Calculations on the (110) surface of MnCo4Ga5 (P4/mmm) (7.9 Å film) with PBEsol yield an average nearest-neighbor distance of 2.430 Å, a film thickness measured between the outermost atomic centers of 6.404 Å and a shortest interatomic distance d_min of 2.378 Å.

Calculations on Au substituting for Pt (next to 12 Pt) in Pt7Pd (Fm-3m) (1 in 28) with r2SCAN yield a cell length a of 7.879 Å, an average nearest-neighbor distance at the 12-coordinate dopant site of 2.803 Å and an atomic volume change ΔΩ/Ω0 of 0.455 %.

With HSE06, we obtain for the (100) facet of CuRh3 (I4/mmm) (9.3 Å thick film) an electronic DOS in a window of about ±0.2 eV centered on the Fermi energy of 0.866 states/eV per atom.

With WC, we obtain for the (001) facet of MgCa2S3 (Immm) (11.6 Å thick film) an electron affinity (EA) of 1.54 eV.

With PBEsol, we obtain for TlFr4Br5 (I4) an incompressibility of 12 GPa.

With r²SCAN+D3(BJ), we obtain for Sc5S2 (C2/c) (remark: doubtful: it includes the strain energy of another functional's geometry) an E_form of -1.22 eV per atom.

With HSE06, we obtain for a neutral Ir-on-Hf antisite in HfIr2In (I4/mmm) (32-atom cell) an electronic DOS in a window of about ±0.4 eV centered on the Fermi energy of 0.199 states/eV per atom.

Calculations on Ag4Si2SeSTe4 (Cm) with B3LYP (remark: doubtful: it includes the strain energy of another functional's geometry) yield an alloy formation enthalpy from the Cmc21 parent compounds Ag2SiSeTe2 and Ag2SiSTe2 of 0.865 meV atom⁻¹.

Calculations on the (100) facet of Pd2YGe2 (I4/mmm) (8.4 Å thick film) with HSE06 yield a workfunction of 4.29 eV.

With PBEsol+DMFT, we obtain for germanium replacing tin (Ge(Sn)) in SnMnAg2S4 (I-4) (on 1 of 4 sublattice sites) a max. long-lived d moment (PM state) of 4.752 μB and a largest instantaneous d-electron local moment of 4.779 μB.

Calculations on the (100) facet of FeYO3 orthoferrite (11.1 Å thick film) with vdW-DF (remark: doubtful: it includes the strain energy of another functional's geometry) yield an E_surf of 1.00 J m-2.

With HSE12s+SOC, we obtain for a (100)-oriented slab of GaPt2Sc2 (around 8 Å in thickness, indices relative to the ordered structure's axes, outermost Ga exchanged for In) an electronic DOS in a window of about ±0.2 eV centered on the Fermi energy of 0.493 states/eV per atom.